DFT results

Crystal	Case	Method	Remark	Result
amorphous indium zinc oxide with an atomic In:Zn ratio of 1:1	In atom (bonded to 6 O at 2.13 to 2.37 Å), defect-free, quenched sample 3	HSE06 on r²SCAN geometries	such values missed their lab check, which had only other elements; a learned potential made the glass	¹¹⁵In quadrupolar coupling constant C_Q 232 MHz
amorphous indium zinc oxide with an atomic In:Zn ratio of 2:1	In atom (bonded to 5 O and 1 H; to 6 O without the defect; 1.84 Å from the defect) at an O vacancy holding one H (charge +1; as H on metal; the missing O was bonded to 3 In and 1 Zn; nearest metals Zn at 2.2 Å, In at 2.2 Å, In at 2.3 Å, In at 2.3 Å and Zn at 3.4 Å)	LAK on r²SCAN geometries	such values missed their lab check, which had only other elements; a learned potential made the glass; the sign means little, as η is near 1	¹¹⁵In quadrupolar coupling constant C_Q 167 MHz
amorphous InGaZnO₄ with a low mass density of 5.24 g cm⁻³	In atom (bonded to 5 O; 3.97 Å from the defect) at an O vacancy (charge +2; the missing O was bonded to 2 Ga and 1 Zn; nearest metals Zn at 2.3 Å, Ga at 2.5 Å, Ga at 2.7 Å, In at 3.3 Å and Ga at 3.8 Å)	LAK on r²SCAN geometries	such values missed their lab check, which had only other elements; a learned potential made the glass; includes a lasting rearrangement of the glass	¹¹⁵In quadrupolar coupling constant C_Q 157 MHz
amorphous InGaZnO_x (In/Ga/Zn molar ratio 2/1/1)	In atom (bonded to 6 O; 3.68 Å from the defect) at an O vacancy holding one H (charge -1; as H on metal; the missing O was bonded to 1 In and 2 Ga; nearest metals Ga at 1.9 Å, In at 2.0 Å, Ga at 2.7 Å, Zn at 3.1 Å and Zn at 3.3 Å)	r2SCAN	such values missed their lab check, which had only other elements; a learned potential made the glass; it may ionize in a larger cell; metals trap two of the electrons, and in HSE06 such forms are almost never as stable as charge +1; the sign means little, as η is near 1	¹¹⁵In quadrupolar coupling constant C_Q 220 MHz; asymmetry parameter of the nuclear quadrupole interaction 0.95
amorphous In2O3	In atom (bonded to 6 O; 3.40 Å from the defect) at an O vacancy holding two H (charge 0; as two H on metals; the missing O was bonded to 4 In; nearest metals In at 1.8 Å, In at 2.4 Å, In at 2.5 Å, In at 3.1 Å and In at 3.7 Å)	LAK on r²SCAN geometries	such values missed their lab check, which had only other elements; a learned potential made the glass; the sign means little, as η is near 1	¹¹⁵In quadrupolar coupling constant C_Q 88 MHz
amorphous InGaZnO_x (In/Ga/Zn molar ratio 4/1/1)	In atom (bonded to 5 O; to 6 O without the defect; 2.65 Å from the defect) at an O vacancy holding one H (charge +1; as H on metal; the missing O was bonded to 3 In and 1 Ga; nearest metals In at 2.1 Å, Ga at 2.2 Å, In at 2.3 Å, In at 2.7 Å and Zn at 3.0 Å)	LAK on r²SCAN geometries	such values missed their lab check, which had only other elements; a learned potential made the glass	¹¹⁵In quadrupolar coupling constant C_Q -232 MHz
amorphous InGaZnO_x (In/Ga/Zn molar ratio 3/1/1)	In atom (bonded to 6 O; 3.86 Å from the defect) at an O vacancy holding one H (charge +1; as H on metal; the missing O was bonded to 3 In and 1 Ga; nearest metals Ga at 2.0 Å, In at 2.3 Å, In at 2.4 Å, In at 2.5 Å and In at 2.9 Å)	HSE06 on r²SCAN geometries	such values missed their lab check, which had only other elements; a learned potential made the glass	¹¹⁵In quadrupolar coupling constant C_Q 241 MHz
amorphous InGaZnO_x (In/Ga/Zn molar ratio 1/2/1)	In atom (bonded to 6 O at 2.09 to 2.28 Å), defect-free, quenched sample 3	LAK on r²SCAN geometries	such values missed their lab check, which had only other elements; a learned potential made the glass	¹¹⁵In quadrupolar coupling constant C_Q 129 MHz
amorphous InGaZnO_x (In/Ga/Zn molar ratio 3/1/2)	In atom (bonded to 5 O at 2.08 to 2.19 Å), defect-free, quenched sample 6	HSE06 on r²SCAN geometries	such values missed their lab check, which had only other elements; a learned potential made the glass	¹¹⁵In quadrupolar coupling constant C_Q 131 MHz
amorphous InGaZnO_x (In/Ga/Zn molar ratio 4/2/3)	In atom (bonded to 5 O; 3.87 Å from the defect) at interstitial H (charge -1; as H on metal; nearest metals Zn at 1.8 Å, In at 1.9 Å, Zn at 3.0 Å, Zn at 3.1 Å and In at 3.2 Å)	HSE06 on r²SCAN geometries	such values missed their lab check, which had only other elements; a learned potential made the glass; usually not the lowest form at this charge	¹¹⁵In quadrupolar coupling constant C_Q 187 MHz
amorphous InGaZnO_x (In/Ga/Zn molar ratio 1/3/2)	In atom (bonded to 6 O; 2.85 Å from the defect) at interstitial H (charge -1; as a hydroxyl; nearest metals Zn at 2.5 Å, In at 2.7 Å, Ga at 2.8 Å, In at 2.8 Å and In at 3.0 Å)	LAK on r²SCAN geometries	such values missed their lab check, which had only other elements; a learned potential made the glass; metals trap two of the electrons, and in HSE06 such forms are almost never as stable as charge +1; includes a lasting rearrangement of the glass	¹¹⁵In quadrupolar coupling constant C_Q 114 MHz
amorphous InGaZnO_x (In/Ga/Zn molar ratio 2/2/1)	In atom (bonded to 6 O; 3.89 Å from the defect) at interstitial H (charge -1; as a hydroxyl; nearest metals Zn at 2.5 Å, Ga at 2.5 Å, In at 2.7 Å, Ga at 2.8 Å and Ga at 2.8 Å)	r2SCAN	such values missed their lab check, which had only other elements; a learned potential made the glass; metals trap two of the electrons, and in HSE06 such forms are almost never as stable as charge +1	¹¹⁵In quadrupolar coupling constant C_Q 151 MHz; asymmetry parameter of the nuclear quadrupole interaction 0.69
amorphous InGaZnO_x (In/Ga/Zn molar ratio 1/1/2)	In atom (bonded to 5 O; 2.64 Å from the defect) at interstitial H (charge -1; as a hydroxyl; nearest metals In at 2.5 Å, In at 2.6 Å, In at 2.8 Å, Zn at 2.8 Å and Ga at 3.0 Å)	r2SCAN	such values missed their lab check, which had only other elements; a learned potential made the glass; metals trap two of the electrons, and in HSE06 such forms are almost never as stable as charge +1; includes a lasting rearrangement of the glass	¹¹⁵In quadrupolar coupling constant C_Q -126 MHz; asymmetry parameter of the nuclear quadrupole interaction 0.61
amorphous indium gallium oxide with an atomic In:Ga ratio of 3:1	In atom (bonded to 6 O at 2.11 to 2.51 Å), defect-free, quenched sample 1	r2SCAN	such values missed their lab check, which had only other elements; a learned potential made the glass	¹¹⁵In quadrupolar coupling constant C_Q 253 MHz; asymmetry parameter of the nuclear quadrupole interaction 0.75
amorphous In-Ga-Zn oxide (In:Ga:Zn = 10:1:1)	In atom (neighbours O at 2.12, 2.14, 2.16, 2.18 and 2.63 Å; H at 1.92 Å; nearest metal Ga at 3.11 Å; 1.92 Å from the defect) at interstitial H (charge -1; as H on metal; nearest metals In at 1.9 Å, In at 2.0 Å, Ga at 2.8 Å, Ga at 3.0 Å and In at 3.1 Å)	LAK on r²SCAN geometries	such values missed their lab check, which had only other elements; a learned potential made the glass; usually not the lowest form at this charge	¹¹⁵In quadrupolar coupling constant C_Q -178 MHz; asymmetry parameter of the nuclear quadrupole interaction 0.47
amorphous InGaZnO_x (In/Ga/Zn molar ratio 5/1/3)	In atom (bonded to 6 O; 3.23 Å from the defect) at interstitial H (charge -1; as H on metal; nearest metals In at 1.8 Å, In at 2.1 Å, Zn at 2.3 Å, In at 3.2 Å and In at 3.3 Å)	LAK on r²SCAN geometries	such values missed their lab check, which had only other elements; a learned potential made the glass; usually not the lowest form at this charge; includes a lasting rearrangement of the glass	¹¹⁵In quadrupolar coupling constant C_Q 107 MHz